DFT results

With r²SCAN+rVV10 shifted to the HSE06 gap, we obtain for IrF₄ (space group Cmce) a refractive index at 589 nm (along a) of 2.38, a refractive index at 589 nm (along b) of 1.84 and a refractive index at 589 nm (along c) of 1.89.
Calculations on Ca₂Pt₃InSi₄ (space group P-4m2) with r2SCAN yield a calculated band gap with spin-orbit coupling of 0.00 eV.
With HSE06, we obtain for BaCoBr₄ (space group I4₁/amd) a calculated band gap of 4.3 eV.
Calculations on LaVGe (space group P4/nmm) with r2SCAN yield a states at the Fermi level of 0.66 per eV per atom.
Calculations on VPS₄ (space group P-1) with r²SCAN+rVV10 yield a mean spins with what they induce (V) of 2 μB.
With r2SCAN, we obtain for NiRh4Ge2 (space group R-3m) a plasma frequency of 4.12 eV, a rms Fermi velocity of 4.42 ×10⁵ m/s, a resistivity times mean free path of 15.8 ×10⁻¹⁶ Ω m², a lowest plasma frequency of 3.79 eV, a highest plasma frequency of 4.27 eV and a resistivity times mean free path along best axis of 14.3 ×10⁻¹⁶ Ω m².
With r²SCAN+rVV10, we obtain for SnIBr (space group P3m1) a volume of 37 Å³/atom.
With r²SCAN+rVV10, we obtain for C₁₀H₁₃ClO₂ (space group P2₁) an electron mass (along a) of 3.0 m_e, an electron mass (along b) of 11 m_e and an electron mass (normal to the ab plane) of 31 m_e.
Calculations on Y3FeTe (space group P21/m) with r²SCAN+rVV10 yield a states at Fermi level with spin-orbit coupling of 0.72 per eV per atom.
With r2SCAN, we obtain for TiMn₄Sn (space group F-43m) a shear modulus of 62.2 GPa, a Young's modulus of 137 GPa, a Poisson ratio of 0.10, a density of 7.32 g/cm³, a hydrostatic bulk modulus of 56.8 GPa and a universal anisotropy index of 0.12.
Calculations on NbIrZn₂ (space group Pmmn) with r2SCAN yield an electrons per atom (filled shells, Nb 4d) of 4.6, a band centre from the Fermi level (filled shells, Nb 4d) of -2.83 eV, an electrons per atom (filled shells, Ir 5d) of 8.1, a band centre from the Fermi level (filled shells, Ir 5d) of -3.55 eV, an electrons per atom (filled shells, Zn 3d) of 10 and a band centre from the Fermi level (filled shells, Zn 3d) of -7.68 eV.
Calculations on Rb₄Ce₃PuSe₈ (space group R-3m) with r²SCAN+rVV10 shifted to the HSE06 gap yield a refractive index at 589 nm (across c) of 2.22 and a refractive index at 589 nm (along c) of 2.07.
Calculations on AcH₂I₃ (space group C2/m) with r²SCAN+rVV10 yield an electrons per atom (filled shells, Ac 6d) of 1.7, an electrons per atom (filled shells, Ac 5f) of 0.5, a band centre from the valence band top (filled shells, Ac 5f) of -1.86 eV, an electrons per atom (filled shells, H 1s) of 1.0, a band centre from the valence band top (filled shells, H 1s) of -4.41 eV and an electrons per atom (filled shells, I 5p) of 5.3.
Calculations on Ca2CrMoO6 (space group P21/c) with r²SCAN+U yield a volume of 11 Å³/atom.
Calculations on CsLaZn2Cl8 (space group R-3) with r²SCAN+rVV10 yield a volume of 28 Å³/atom.
With r2SCAN, we obtain for Y₃Au₂Al₉ (space group Immm) an electrons per atom (filled shells, Y 4d) of 2.3, a band centre from the Fermi level (filled shells, Y 4d) of -2.37 eV, an electrons per atom (filled shells, Au 5d) of 9.5, a band centre from the Fermi level (filled shells, Au 5d) of -6.17 eV, an electrons per atom (filled shells, Al 3p) of 2.3 and a band centre from the Fermi level (filled shells, Al 3p) of -3.60 eV.
With r²SCAN shifted to the HSE06 gap, we obtain for Na₃CeSm₂S₆ (space group C2/m) (remark: 4f levels left out) an onset of direct absorption at 1 per μm of 3.03 eV, a calculated onset above band gap of 0.19 eV, an onset of direct absorption at 10 per μm of 5.39 eV, a direct absorption at 589 nm of 0.00 per μm and an efficiency of an ideal solar cell 0.5 μm thick by direct absorption of 3.6 %.
With r2SCAN, we obtain for Y5PtCu4 (space group P4/mmm) a plasma frequency of 4.76 eV, a rms Fermi velocity of 5.64 ×10⁵ m/s, a resistivity times mean free path of 12.6 ×10⁻¹⁶ Ω m², a lowest plasma frequency of 3.92 eV, a highest plasma frequency of 5.13 eV and a resistivity times mean free path along best axis of 10.8 ×10⁻¹⁶ Ω m².
With r2SCAN, we obtain for Gd₂IrAl₄Ge₂ (space group I4/mmm) a nearest neighbours (Ir–Al) of 2.50 Å, a nearest neighbours (Al–Ge) of 2.81 Å and a nearest neighbours (Gd–Ge) of 3.01 Å.
With r²SCAN+rVV10, we obtain for K₃NpCl₆ (space group P2₁/c) a magnetisation of 0.15 T.
Calculations on Ce₂AuP₃ (space group Pnma) with r2SCAN yield a plasma frequency of 0.93 eV, a rms Fermi velocity of 1.56 ×10⁵ m/s, a resistivity times mean free path of 110 ×10⁻¹⁶ Ω m², a lowest plasma frequency of 0.91 eV, a highest plasma frequency of 0.96 eV and a resistivity times mean free path along best axis of 90.7 ×10⁻¹⁶ Ω m².
With r2SCAN, we obtain for Sc₄NiRu₃ (space group P4/mmm) a net magnetic moment of 0.0 μB/atom.
With r2SCAN, we obtain for Ta₅Mo₄Co (space group P4/mmm) a states at the Fermi level of 0.66 per eV per atom.
Calculations on Sc₂Ni₂Zn (space group P4/mbm) with r2SCAN yield a wavelength (dip in reflectance) of 480 nm and a reflectance (dip in reflectance) of 54 %.